Computed values

GGA-PBEsol gives Sr7MgSi4 (P-43m) (remark: doubtful: the gap is so narrow that the bands may be inverted) a mean electron effective mass of 0.82 electron masses.